Within HSE06-D3(BJ)//r²SCAN+rVV10, the etch reaction GaF3(s) + 2 NH3(g) → GaF3(NH3)2(g) of crystalline GaF3 [R-3c] (remark: only r2SCAN+rVV10 has a lab check's verdict) is found to have an overall reaction energy per removed atom of -0.04 eV. Within DD-PBE0 on HSE06 geometries, Si on Hf's site next to interstitial O in monoclinic HfO2 [P21/c] (charge -1, spin 1/2, about C1 symmetry, nucleus: O with 1 O at 1.98 Å and 3 Hf at 2.14 to 2.16 Å, with the most spin) (remark: this charge is never the stable one) is found to have a Fermi contact hyperfine coupling a_iso of ¹⁷O of -60.4 MHz, an electron–nuclear dipolar coupling constant T for ¹⁷O (A∥ = A_iso + 2T) of -77.0 MHz, a quadrupolar coupling constant χ of oxygen-17 of -5.99 MHz and a ∫(ρ↑ − ρ↓) dV over the atom's Voronoi cell of 0.463 electrons. The complex formed by Ge on the In site and C on the O site (Ge_In–C_O) in c-In2O3 (defect charge +3, In site with CN = 6, host d(In–O) = 2.13–2.23 Å) was studied in r2SCAN (remark: such values missed their lab check), where its initial-state ΔBE(O 1s) vs. defect-free crystal (single atom at r = 2.1 Å from defect center) equals 1.38 eV, its initial-state ΔEB(O 1s), defective minus perfect crystal, for a single atom 2.3 Å from the defect centre (lower signed value of 2 site types there) equals 0.99 eV, its initial-state O 1s core-level binding energy shift relative to the pristine crystal for an atom 2.3 Å from the defect center (higher value of 2 inequivalent site types at that distance) equals 3.16 eV, its initial-state ΔBE(O 1s) vs. defect-free crystal (single atom at r = 2.4 Å from defect center) equals 1.61 eV, its initial-state ΔBE(O 1s) vs. defect-free crystal (single atom at r = 2.6 Å from defect center) equals 3.29 eV and its initial-state ΔBE(O 1s) vs. defect-free crystal (single atom at r = 3.7 Å from defect center) equals 1.10 eV. the gas-phase reaction RhCp(chd) → RhCp + chd (chd: 1,3-cyclohexadiene) was studied in a collision-limit estimate on ωB97M-V//PBE0-D3(BJ) (remark: not checked against measurements; unsure, as CCSD(T) disagrees), where its log10 of an upper bound on the high-pressure rate constant in s⁻¹ at 200 °C equals -13.8, its log10 of an upper bound on the high-pressure rate constant in s⁻¹ at 300 °C equals -7.9 and its log10 of an upper bound on the high-pressure rate constant in s⁻¹ at 400 °C equals -3.7. Within r²SCAN ΔSCF on r²SCAN+rVV10 geometries, a surface Ti atom (bonded to 5 N, and to Cl of the adsorbate; 0.1 Å below the adsorbate-free surface's top heavy atom) beside intact adsorbed AlMe2Cl on bare (100) face of TiN (adsorbed at a surface density of 0.86 × 10¹⁴ per cm²) (remark: its lab check passed, but had no case like this; its calibration, in a metal, may not carry over) is found to have a Ti 2p3/2 core-electron binding energy (CEBE) from EF on a scale anchored to one measured line of 454.81 eV. B at the Mo(110)/TiN(111) coincidence interface with N-terminated TiN (A = 0.98 nm² per solute, coincidence lattice of 14:13 surface meshes, azimuthal rotation 0.8°, TiN strained by 0.2% and -2.7%) was studied in r2SCAN (remark: this method missed its lab check; an idealized interface, with no sites tried inside the TiN; the fracture surfaces are metastable), where its Rice-Wang change in work of separation per solute atom, solute on the Mo fracture surface (negative if embrittling) equals -1.14 eV and its change in ideal work of separation per area, solute remaining on the Mo surface equals -0.19 J m-2. Within RPBE//rev-vdW-DF2, the reaction B2* → 2 B* on Ni-terminated δ-Ni2Si(100) (axes b < a < c) (remark: the saddle has no imaginary mode on a rigid slab; the surface itself rearranges) is found to have a forward barrier Ea,fwd, referenced to the adsorbed reactant of 0.22 eV. Within HSE06, Ti-substituted Pca2₁ ZrO2, 12.5% of cation sites (mechanically free, single Zr28Ti4O64 SQS, monodomain, long axis as 1, polarization as 3, sign of P taken from the fluorite reference) (remark: not checked against measurements) is found to have an elastic stiffness coefficient c11 (Voigt notation) of 175 GPa, an elastic stiffness coefficient c22 (Voigt notation) of 359 GPa, an elastic stiffness coefficient c33 (Voigt notation) of 359 GPa, an elastic stiffness coefficient c23 (Voigt notation) of 104 GPa, an elastic stiffness coefficient c13 (Voigt notation) of 25 GPa and an elastic stiffness coefficient c12 (Voigt notation) of 59 GPa. The reaction Al(Me2amd)2* + F* + H(Me2amd)(g) → Al(Me2amd)3* + HF(g) (Me2amd = N,N'-dimethylacetamidinate) at a top Al atom (originally bonded to 4 F and 2 O) on amorphous AlOF (in a rebuilt form of the surface, 1.39 nm² cell) was studied in RPBE//r²SCAN+rVV10 (remark: not checked against measurements; a state may be metastable; one site of one small amorphous model), where its ligand uptake energy (negative = exothermic) equals 0.98 eV. The complex formed by a H interstitial defect and the Ga vacancy (H_i–V_Ga) in GaP (charge 0, C3v symmetry, local vibrational mode: the 2nd highest of 2, a bend or wag of H across its bond to P, 2-fold degenerate) was studied in r2SCAN (remark: a nearby empty level may soften the modes too much; less sure, as it changed much in a smaller cell), where its harmonic vibrational wavenumber equals 625 cm^-1 and its harmonic frequency with the defect's H replaced by D equals 466 cm^-1. gaseous SiFClBr (name: bromochlorofluorosilyl radical) was studied in ωB97M-V//ωB97X-D3(BJ) (remark: not checked against measurements), where its vertical ionisation energy (VIE) equals 9.21 eV, its vertical first electron affinity equals 1.99 eV, its electron affinity E(optimized neutral) − E(optimized anion) equals 3.01 eV and its vertical photodetachment energy of the anion equals 3.76 eV. gaseous [V(OiPr)4]2 was studied in PBE0-D3(BJ) (remark: a ground state's spin is unsure), where its broken-symmetry (BS) singlet energy referenced to the triplet equals 0.4 kJ/mol. Within HSE06 on r²SCAN geometries, a Zn atom (bonded to 5 O; 2.84 Å from the defect) at interstitial H (charge +1; as a hydroxyl; nearest metals Zn at 2.2 Å, Zn at 2.4 Å, Zn at 2.4 Å, Ga at 2.6 Å and Zn at 2.8 Å) in amorphous In-Ga-Zn-O (In:Ga:Zn = 1:3:6) (remark: such values missed their lab check; a learned potential made the glass; includes a lasting rearrangement of the glass) is found to have a nuclear quadrupole coupling constant C_Q of ⁶⁷Zn of -22.4 MHz. the gas-phase ion-pair formation e⁻ + GeH2(NMe3) → GeH2⁻ + NMe3⁺ + e⁻ was studied in CCSD(T)//ωB97X-D3(BJ) (remark: not checked against measurements), where its thermodynamic threshold energy at 0 K equals 7.99 eV. adsorbed Ru(PF3)5 on Ru(0001) was studied in optB88-vdW//rev-vdW-DF2 (remark: the same calculation in rev-vdW-DF2 missed its lab check on binding energies), where its adsorption free energy in the harmonic approximation at 200 °C and 10 Pa equals 0.68 eV, its adsorption free energy in the harmonic approximation at 300 °C and 10 Pa equals 0.96 eV and its adsorption free energy in the harmonic approximation at 400 °C and 10 Pa equals 1.24 eV. Within r2SCAN, an O atom (bonded to 1 In and 2 Zn; 3.86 Å from the defect) at an O vacancy holding one H (charge +1; as H on metal; the missing O was bonded to 1 Ga and 2 Zn; nearest metals Ga at 1.7 Å, Zn at 1.9 Å, Zn at 2.9 Å, Ga at 3.4 Å and Zn at 3.4 Å) in amorphous In-Ga-Zn-O (In:Ga:Zn = 1:1:4) (remark: such values missed their lab check; a learned potential made the glass) is found to have a ¹⁷O quadrupolar coupling constant C_Q of -3.19 MHz and an asymmetry parameter of the nuclear quadrupole interaction of 0.82. Within PBEsol, P42/nmc HfO2 containing 6.25 cation% Al, 3.12 cation% Ti and compensating vacancies on 1.56% of O sites (0 GPa, Hf29Al2TiO63 quasirandom supercell, single configuration) (remark: the same calculation in r2SCAN+rVV10 missed its lab check; the tetragonal cell is distorted, and is tetragonal only on average) is found to have a ⟨ε^S⟩, static relative permittivity of 28.4, a minimum principal value of the static relative permittivity tensor at fixed strain of 20.6, an intermediate principal static dielectric constant at constant strain of 31.4 and a highest principal static k value at fixed strain of 33.2. Within RPBE on r²SCAN+rVV10 geometries, one Zr atom on free-standing pristine monolayer 1T-PtS2 (remark: the same calculation in r2SCAN+rVV10 missed its lab check) is found to have an adsorption energy at the most stable site, relative to the isolated atom (positive = bound) of 7.15 eV and a relative energy of the permeation transition state (reference: isolated atom) of -4.36 eV. N trapped at a vacancy of Al in TiAl3 [I4/mmm] (the lowest of the inequivalent Al sites, N next to 3 Al and 2 Ti, including the vacancy's formation, N taken from N2 gas, removed Al referred to the pure element) was studied in r2SCAN (remark: not checked against measurements), where its dissolution energy neglecting zero-point vibrations equals 0.60 eV and its E_sol (with ZPE) equals 0.62 eV. The reaction NH2* + HCOOH → O2CH* + NH3 on amorphous Si3N4 with 4.3 NH2 and 4.3 NH per 100 Å² of surface (A = 1.16 nm², P = 10 Pa) was studied in transition-state theory on rev-vdW-DF2//r²SCAN+rVV10 (remark: this method missed its lab check on sticking probabilities; its edge-sharing tetrahedra may be unusually reactive; one patch of a glass that a learned potential made; the slab has a lower form), where its Arrhenius activation energy for reaction from the adsorbed state (250 °C) equals 0.94 eV, its log10(k/s⁻¹) from the adsorbed state at 250 °C equals 4.5, its lg(k_rev/s⁻¹), T = 250 °C equals 5.4 and its log10 of the reactive uptake coefficient at 250 °C equals -4.5. Within PBEsol ΔSCF on r²SCAN geometries, a Hf atom (bonded to 5 O at 2.00 to 2.28 Å and 1 N at 2.12 Å; bonded to the added N; 2.9 Å into the amorphous HfO2 from the electrode's outer plane) at interstitial N (2.1 Å into the amorphous HfO2 from the electrode's outer plane) in a stack of amorphous layers of HfO2 and SiO2 between TiN(001) contacts with 1.7 × 10¹⁴ cm⁻² of additional oxygen (remark: atoms' shifts narrowly missed their lab check; one small model of the interface; includes a wider rearrangement of the stack; the oxide's binding energies are probably too high) is found to have a Hf 4f XPS binding energy difference (solid vs. Fermi level minus gas-phase HfF4 vs. vacuum level) of -8.67 eV. The initial uptake of tetrakis(dimethylamido)hafnium after the inhibitor trimethoxy(propyl)silane (100 Pa; a layer with a one-molecule gap in each cell wherever it stays) on clean W(110) compared with amorphous TiO2 with an OH density of 4.1 nm⁻² (precursor partial pressure 10 Pa) was studied in transition-state theory on r²SCAN+rVV10 (no better than guessing on published processes) (remark: this method missed its lab check on sticking probabilities; first steps on ideal surfaces, not a film's selectivity; one patch of a glass that a learned potential made; this approach missed its lab check on selectivity; uptake on TiO2 is rough), where its log10 of the W(110)/TiO2 uptake rate ratio at 150 °C equals 0.2. Tricarbonyl(cycloheptatriene)molybdenum adsorbed on a full inhibitor layer of bis(dimethylamino)dimethylsilane (bound by SiMe2(NMe2)2 + H* → SiC4H12N* + C2H7N; 1.8 per nm²) on amorphous Al2O3 with 7.2 OH/nm² (A = 1.11 nm², P = 10 Pa) was studied in transition-state theory on r²SCAN+rVV10 (remark: not checked against measurements; one patch of a glass that a learned potential made; the slab has a lower form; with estimated vibrations), where its lg θeq for molecular adsorption at 250 °C, with no reactions considered equals -8.4. Within r2SCAN, Ti segregated at the Σ7 (321)[-111] symmetric tilt grain boundary in fcc Rh (areal solute density 1/0.81 nm⁻²) (remark: not checked against measurements; the host has moments that may be an artifact) is found to have an E_seg^FS (substitutional site in bulk Rh → most stable site on either fracture surface, negative = bound) of -0.32 eV. Within r²SCAN + SOC, LuAgSi [P-62m] (geometry optimized at the r²SCAN level) is found to have a mean Fermi velocity vF of 3.85 ×10⁵ m/s. La/Nb co-substituted HfO2 (monoclinic, P21/c) with cation fractions of 12.5% and 12.5%, respectively (0 GPa, Hf24La4Nb4O64 quasirandom supercell, single configuration) was studied in r²SCAN+rVV10, where its effective coordination number around La equals 6.6, its mean interatomic distance from La to its bonded neighbors equals 2.347 Å, its effective coordination number around Hf equals 6.6, its mean interatomic distance from Hf to its bonded neighbors equals 2.129 Å, its effective coordination number around Nb equals 5.9 and its mean interatomic distance from Nb to its bonded neighbors equals 2.025 Å. Within r²SCAN-D4/SMD//B3LYP-D4, the neutral hydrolysis of the Si–H bond of SiGe in aqueous media (cluster model: Si(GeH3)(SiH3)2–H) (+3 explicit H2O, pure H2O, associative) (remark: this method missed its lab check) is found to have a Gibbs free energy barrier at 25 °C (largest rise from the reactants or any preceding minimum) of 118.5 kJ/mol and a decadic logarithm of the Eyring–Polanyi rate per bond in s⁻¹ at 25 °C in neat water of -8.0. A Ga atom (neighbours O at 1.86, 1.87, 1.88 and 1.88 Å; nearest metal Ga at 2.68 Å; 2.51 Å from the defect) at an O vacancy (charge +2; the missing O was bonded to 2 Ga and 1 Zn; nearest metals Ga at 2.5 Å, Ga at 2.9 Å, Zn at 3.0 Å, Ga at 3.6 Å and In at 3.8 Å) in amorphous InGaZnO4 of low density (4.75 g/cm³) was studied in HSE06 on r²SCAN geometries (remark: such values missed their lab check; a learned potential made the glass), where its ⁷¹Ga C_Q equals 48.8 MHz and its asymmetry parameter of the nuclear quadrupole interaction equals 0.12. Within HSE06, vacancy-mediated N diffusion on the Si sublattice in Si (path: the lowest for long-range travel, charge 0) is found to have an activation energy for migration of 3.29 eV. Within rev-vdW-DF2, the reaction CH* → C* + H* on Mo/Si-terminated tetragonal MoSi2(110) (remark: this method missed its lab check) is found to have a forward barrier Ea,fwd, referenced to the adsorbed reactant of 1.65 eV. Within B2GP-PLYP-D3(BJ)//ωB97X-D3(BJ), the gas-phase ion-pair formation e⁻ + Nb(NtBu)Br3 → NbBr3⁻ + NtBu⁺ (rearranged) + e⁻ (remark: not checked against measurements; the double hybrid and the other functionals disagree) is found to have a thermodynamic threshold energy at 0 K of 10.00 eV. Ca5Ir [Pnma] (geometry optimized at the r²SCAN level, axis convention c < a < b) was studied in r2SCAN, where its mean Fermi velocity vF equals 3.70 ×10⁵ m/s.